First-principles data

| formula | symmetry | system | functional | remark | result |
|---|---|---|---|---|---|
| AuO2 | Cmcm | - | PBE+D3(BJ) | - | DOS within ~0.2 eV of E$_F$ 0.787 states/eV per atom |
| PbCdSSe | P4/mmm | - | PBEsol | - | DOS within ~0.2 eV of E$_F$ 0.155 states/eV per atom; Fermi-surface average of v$_F$ 6.710 10⁵ m/s; Hill-averaged shear modulus G$_H$ 28.88 GPa; E$_{VRH}$ 75.03 GPa; elastic tensor component C$_{11}$ 93.80 GPa; elastic tensor component C$_{12}$ 59.55 GPa |
| Zr6FeTe2 | P-62m | +3% biaxial strain in the (0001) plane | MS2 | - | DOS within ~0.2 eV of E$_F$ 0.690 states/eV per atom |
| CoRuSi$_2$ | P4mm | - | PBE | - | DOS within ~0.2 eV of E$_F$ 0.625 states/eV per atom; Fermi-surface average of v$_F$ 2.668 10⁵ m/s |
| MnCu$_3$ | Cmmm | - | LDA | not the ground state | DOS within ~0.2 eV of E$_F$ 0.512 states/eV per atom; Fermi-surface average of v$_F$ 3.962 10⁵ m/s; DOS spin polarization near E$_F$ -27.55 %; largest local magnetic moment (spin contribution) 3.093 μB |
| TiPt$_3$Si$_4$ | Pm | +3% equibiaxial strain in (001), other strain components zero | r²SCAN | - | DOS within ~0.2 eV of E$_F$ 0.519 states/eV per atom |
| Si5C4Ge | Imm2 | -3% uniaxial strain along [010], other dimensions held | r²SCAN | - | DOS within ~0.2 eV of E$_F$ 0.067 states/eV per atom; uniaxial tensile stress (negative in compression) -12.82 GPa |
| CoNiGeSi | Pmm2 | - | LAK | doubtful: the average over energy may be far from the value at the Fermi level itself, and can even change the other way | DOS within ~0.2 eV of E$_F$ 0.510 states/eV per atom |